DFT results

optB88-vdW//r2SCAN+rVV10 gives the reaction O-H* + Hf(MeCp)2Me2 → O-Hf(MeCp)2Me* + CH4 (Hf(MeCp)2Me2 = dimethylbis(methylcyclopentadienyl)hafnium) on TiN(111) surface with a full O monolayer at bulk-continuation N sites, one in three O present as O-H (1.62 nm² supercell) (remark: not checked against measurements) an overall reaction energy, separated reactants to separated products of -2.04 eV.
optB88-vdW//r2SCAN+rVV10 predicts that the reaction [C2H6N]* + Ru(tmm)(CO)3 → [C2H6N]Ru(tmm)(CO)2* + CO (Ru(tmm)(CO)3 = tricarbonyl(trimethylenemethane)ruthenium) at a full inhibitor layer of (dimethylamino)trimethylsilane (bound by SiMe3(NMe2) → SiC3H9* + C2H6N*; 0.8 per nm²) on unpassivated a-HfO₂ slab without adsorbates (1.19 nm² supercell) (remark: not checked against measurements; one patch of a glass that a learned potential made) has a ΔE_rxn (separated reactants → adsorbed products) of 0.31 eV and an overall reaction energy, separated reactants to separated products of 0.78 eV.
r2SCAN+rVV10 gives the reaction [C4H6O2]H* + RuO4 → [C4H6O2]ORuO2(OH)* at a full inhibitor layer of butanoic acid (bound by nPrCOOH → C4H7O2* + ½ H2; 6.3 per nm²) on clean Ru(0001) (1.57 nm² supercell) (remark: not checked against measurements) a ΔE_rxn (separated reactants → adsorbed products) of -1.62 eV.
rev-vdW-DF2//r2SCAN+rVV10 predicts that the reaction MoOCl4 → MoOCl4* (with its Mo=O added across a bond of the surface's Si, which opens) on α-cristobalite SiO2(101) with 4.9 OCH3 per nm² (1.63 nm² cell) (remark: not checked against measurements) has a ΔE_rxn (separated reactants → adsorbed products) of 1.12 eV.